Simulation summary

r²SCAN run on GdB (Cmcm) finished: magnetization M = 0.00 Bohr magnetons per atom
PBEsol+DMFT at 600 K with J = 0.95 eV and a fixed double counting, paramagnetic run on hexagonal Mn3RuTa2 (P63/mmc, no. 194), j: 0.95, double counting: fixed, bands: pbesol, kelvin: 600 finished: DMFT spectral gap in the paramagnetic state = 0.0 eV, mass renormalisation factor within DMFT = 3.40, linear specific-heat coefficient γ (DMFT, per f.u.) = 85.2 mJ/(mol K²), maximum persistent local magnetic moment along one axis in the paramagnetic state (DMFT) = 1.90 μ_B, largest instantaneous local magnetic moment along one axis from DMFT = 2.77 μ_B
r²SCAN run on orthorhombic AlCrMgS4 (Imma, no. 74) finished: average volume per atom = 18.8 Å³/atom
r²SCAN run on Fe3Ir13 (Amm2) finished: largest atomic magnetic moment = 3.21 μ_B, spontaneous magnetization = 0.00 T, absolute spin polarisation at the Fermi level = 0.00 %, ferromagnetic stabilization energy relative to the lowest competing magnetic order = -85 meV per magnetic atom
r²SCAN run on K2WO4 (C2/m) finished: magnetization M = 0.00 Bohr magnetons per atom
r²SCAN run on trigonal Mg2N2Sr (P-3m1, no. 164), (10-11) facet finished: VBM depth below vacuum = 3.00 eV
GGA-PBEsol run on rhombohedral N4TiZr3 (R-3m, no. 166), (01-18) facet finished: surface formation energy = 1.54 J m⁻²
the RPA on the volume (on r²SCAN's orbitals) run on triclinic HO3RbTe (P-1, no. 2) finished: V_0 (RPA) = 16.93 Å³/atom